Within LDA, Zr3N in P6322 (on the lattice of Zr3O) is found to have a calculated Eg of 0.00 eV.
Ag1 Ca2 S4 Sc1 in No. 10 (+2.4% [100] uniaxial strain) was studied in GLLB-SC, where its calculated Eg equals 2.02 eV.
Within GAM, SbFeO3 in R3c (remark: not the ground state; doubtful) is found to have a calculated Eg of 0.93 eV.
Ag2 Ca3 Co2 N2 Sr1 in No. 69 was studied in PBEsol, where its calculated Eg equals 0.00 eV.
C12H36Cl12O6S6Tc3 in P-1 (at 3 GPa) was studied in HSE06, where its calculated Eg equals 2.92 eV.
Al2 As1 Ga4 Sb5 in No. 5 (-1% biaxial strain parallel to (001)) was studied in HSE06, where its calculated Eg equals 1.16 eV.
Mo2 O3 in No. 167 (+2% [11-20] uniaxial strain) was studied in r2SCAN, where its calculated Eg equals 0.00 eV.
Within HSE06, Co8 P8 Se3 Te5 in No. 1 (-3% (001) biaxial strain, out-of-plane dimension fixed) is found to have a calculated Eg of 1.10 eV.
Pb1 S2 Zn1 in No. 123 (in the unit cell of PbZnSe2) was studied in HSE06, where its calculated Eg equals 0.00 eV.
BaSb in P63/mmc was studied in HSE06, where its calculated Eg equals 0.00 eV.
Within PBEsol+D3(BJ), Hg1 Na4 P2 in No. 166 (+1.5% strain along the [0001] axis, no transverse cell relaxation) is found to have a calculated Eg of 0.84 eV.
Al4As3Sb in P-4m2 was studied in HSE06, where its calculated Eg equals 1.67 eV.